I4_1/amd Mg2NF(001)/Pnma dicalcium silicide (100) stack
functional: r²SCAN+rVV10 with HSE06 band edges
valence-band edge of the film above that of the substrate: -2.58 eV
conduction-band edge of the film above that of the substrate: 0.41 eV

R-3m NaScO2(0001) on R-3m YOF(0001)
functional: r²SCAN+rVV10
work of interfacial separation: 0.30 J m⁻²
minimum atom–atom distance between film and substrate: 2.35 angstrom
interface dipole potential: -0.07 eV

NiGe on InGaP2(001)
functional: r2SCAN meta-GGA
areal energy density of the interface: 0.97 J m⁻²

TaSn2 on ZnSe(001)
functional: r²SCAN with HSE06 band edges
remark: this method failed its lab check
electron barrier height: 1.15 eV
hole barrier height: 1.14 eV